Calculated properties

Rh2TaIn(110) (I4/mmm); r2SCAN; surface energy 2.07 J/m2
GaRuO4 (P21/c), (11-1) surface; r2SCAN+rVV10; surface energy 1.25 J/m2
Ti4Al3Si5 (Amm2), (213) surface; r2SCAN; surface energy 1.63 J/m2
Nb3AsS6(0001) (P63/mcm), alternative termination; r2SCAN (remark: may be polar); surface energy 0.46 J/m2
Ag3AsSe4 (Pmn21), (010) surface; r2SCAN+rVV10; surface energy 0.27 J/m2
V3Be2Si(021) (Cmcm); r2SCAN; surface energy 3.03 J/m2
YMoN3 (C2/c), (110) surface; r2SCAN; surface energy 1.16 J/m2
CuBeAlSiPN5 (C2221), (041) surface; r2SCAN (remark: may be polar); surface energy 2.33 J/m2
Li3Ga2N3 (P3m1), (11-20) surface; r2SCAN; surface energy 1.50 J/m2
BaPbS4(101) (I4); r2SCAN; surface energy 0.42 J/m2
Na3TaSe4 (I-43m), (110) surface; r2SCAN+rVV10 (remark: may be polar); surface energy 0.83 J/m2
CuAl2PN4(103) (I-4); r2SCAN; surface energy 2.36 J/m2
Mg3Pt3Au2B(20-21) (P-62m); r2SCAN; surface energy 1.27 J/m2
MgZnTa4O12(010) (Cmmm); r2SCAN; surface energy 0.99 J/m2
Na3Ba2Th3F18(110) (Cm); r2SCAN+rVV10 (remark: may be polar); surface energy 0.54 J/m2
Ba12Zn11PdZr2S28(113) (Fmm2); r2SCAN (remark: perhaps lowered by a distortion); surface energy 0.58 J/m2
InGaO3(001) (Pna21); r2SCAN (remark: may be polar); surface energy 1.51 J/m2
Mg13InTe7Se7(10-11) (R3); r2SCAN (remark: may be polar); surface energy 0.53 J/m2
TiSi15C16(0001) (P3m1); r2SCAN (remark: may be polar); surface energy 3.75 J/m2
silver orthovanadate(100) (P-43n); r2SCAN; surface energy 0.48 J/m2
CdBeSiTe4(101) (I-4); r2SCAN+rVV10; surface energy 0.38 J/m2
C51O(01-12) (R3); r2SCAN (remark: may be polar); surface energy 4.30 J/m2
TiW4C5(10-10) (P-6m2); r2SCAN; surface energy 3.50 J/m2
(C3AsN3F8)3(C3AsN3IF7) (P1), (10-2) surface; r2SCAN+rVV10; surface energy 0.10 J/m2
CrTi2N3 (P4/nmm), (111) surface; r2SCAN; surface energy 1.73 J/m2
Ba3Ti3O6(BO3)2(10-11) (P-62m); r2SCAN; surface energy 0.93 J/m2
Ta9C2N7(01-15) (R-3m); r2SCAN; surface energy 2.78 J/m2
LaCuO3(110) (Im-3); r2SCAN (remark: may be polar); surface energy 1.25 J/m2
SrLaAlGeO6(112) (P42/mmc); r2SCAN; surface energy 1.71 J/m2
MgBeSe2 (Pna21), (210) surface; r2SCAN; surface energy 0.45 J/m2
Pd8InB(10-11) (P3m1); r2SCAN; surface energy 1.46 J/m2
Mg2Sn3Se7S(100) (P213); r2SCAN+rVV10; surface energy 0.33 J/m2